Simulation summary

In4SeS3 (space group #6) by PBE+SOC (remark: doubtful: it includes the strain energy of another functional's geometry) => energy of formation -0.53 eV per atom
CdZn4S4Te (space group #160) by PET-OMat-S (machine-learned potential) => energy of formation -0.65 eV per atom
NbWMo2Se8 (space group #25) by PBE+D3(BJ) => energy of formation -0.69 eV per atom
Bi2O3 (space group P-421c) by MS2 (remark: doubtful: it includes the strain energy of another functional's geometry) => energy of formation -1.17 eV per atom [experiment: Bi2O3 (P21/c): formation enthalpy = -138 kcal/mol (298 K)]
Mg2TiMnO6 (space group #123) by DFT (LDA) (remark: not the ground state) => energy of formation -2.47 eV per atom
Ta3VC4 (space group #221) by rev-vdW-DF2 => energy of formation -0.62 eV per atom
Co2Cr3O8 (space group #186) by PBE+U => energy of formation -1.82 eV per atom
Al2B4N3As3 (space group #38) by DFT (LDA) => energy of formation -0.15 eV per atom
MgHg2ZnSe4 (space group #121) by DFT-PBEsol => energy of formation -0.55 eV per atom
BaSrSn2Se6 (space group #44) by PBEsol+D3(BJ) (remark: doubtful: it includes the strain energy of another functional's geometry) => energy of formation -0.92 eV per atom
In3Ga4As3Sb4 (space group R3m) by DFT (LDA) (remark: doubtful: it includes the strain energy of another functional's geometry) => energy of formation -0.14 eV per atom
AuSrH3 (space group Pm-3m) by DFT-PBEsol => energy of formation -0.37 eV per atom